Computed values

At the DFT (PBEsol) level, the band of the bend of OH bonded to Hf and Si (the lower in wavenumber of 2 such; one mode per cell) at the reacting site after the step (O)2HfCl2* + H2O → (O)2HfCl(OH)* + HCl (earlier: HfCl4 binds at O-H and loses Cl as HCl, then the grafted group loses Cl as HCl to another O-H) on a-SiO2 with 4.1 surface OH sites per nm² (cell area 1.5 nm²) (remark: not checked against measurements; one small patch, and a learned potential made the glass; the product may have lower forms; less sure, as it couples to atoms that were held) shows an absolute IR intensity A per cell (E-field perpendicular to the surface) of 8.7 km/mol.